Simulation summary

Re3B (Cmcm) (at 15 GPa) was studied in PBEsol, where its near-Fermi-level density of states (DOS, window half-width ≈ 0.2 eV) equals 0.526 states/eV per atom.

CrB-type calcium monosilicide (uniaxially strained by -3% along [010]) was studied in r2SCAN, where its near-Fermi-level density of states (DOS, window half-width ≈ 0.2 eV) equals 0.336 states/eV per atom and its Fermi-surface average of vF equals 3.733 10⁵ m/s.

HfZr2N3 (Immm) was studied in PBEsol, where its near-Fermi-level density of states (DOS, window half-width ≈ 0.2 eV) equals 0.316 states/eV per atom.

Within PBE, NiFeB (Fmmm) is found to have a near-Fermi-level density of states (DOS, window half-width ≈ 0.2 eV) of 0.829 states/eV per atom, a spin polarisation near the Fermi level of -6.56 % and a largest single-site spin moment (m_max) of 1.603 μ_B.

CoAuSi2As2 (R3m) (on the lattice of CoZnSi2As2) was studied in AM05, where its near-Fermi-level density of states (DOS, window half-width ≈ 0.2 eV) equals 0.526 states/eV per atom.

Within PBEsol, TiKS2 (R-3m) is found to have a near-Fermi-level density of states (DOS, window half-width ≈ 0.2 eV) of 0.676 states/eV per atom, a Fermi-surface average of vF of 2.908 10⁵ m/s and a largest single-site spin moment (m_max) of 0.000 μ_B.

Within LDA, Cd7Li (P-6m2) is found to have a near-Fermi-level density of states (DOS, window half-width ≈ 0.2 eV) of 0.290 states/eV per atom.

tungsten mononitride (P6_3/mmc) was studied in PBEsol, where its near-Fermi-level density of states (DOS, window half-width ≈ 0.2 eV) equals 0.304 states/eV per atom and its energy relative to the P63mc phase equals -2.41 meV per atom.